Calculated properties

| Crystal | Case | Functional | Remark | Result |
|---|---|---|---|---|
| InGaAs2 | recoiling In atom, CuAu-ordered zinc blende structure, bonded to 4 As, 144-atom cell at 0 K, kicked about 3° off [-1-1-1], 67° from pointing at a bonded neighbour, on a line that passes 2.1 Å from the As atom 4.3 Å ahead, one trajectory after a recoil of 9.09 eV | r²SCAN molecular dynamics | may be off, as a trajectory didn't conserve energy well | distance of the struck atom from its site (at 73.68 fs) 2.42 Å; distance of the struck atom from its site (at 113.23 fs) 3.18 Å; distance of the struck atom from its site (at 165.73 fs) 3.67 Å; distance of the struck atom from its site (at 248.23 fs) 4.02 Å; distance of the struck atom from its site (at 375.73 fs) 4.17 Å; distance of the struck atom from its site (at 563.23 fs) 4.91 Å |
| hafnium dioxide (HfO2) | lattice O atom given an initial recoil energy, baddeleyite-type monoclinic phase with a < b < c and β = 99°, 192-atom cell, T = 0 K, one run, primary knock-on atom bonded to 3 Hf, launched with 27.1 eV at ~3° off [100] and 34° from head-on with a bonded neighbour, aimed to miss the O atom 2.8 Å ahead by 1.1 Å | r²SCAN molecular dynamics | - | distance of the struck atom from its site (at 2.49 fs) 0.44 Å; distance of the struck atom from its site (at 3.74 fs) 0.66 Å; distance of the struck atom from its site (at 5.69 fs) 0.95 Å; distance of the struck atom from its site (at 8.66 fs) 1.31 Å; distance of the struck atom from its site (at 12.74 fs) 1.75 Å; distance of the struck atom from its site (at 18.56 fs) 2.38 Å |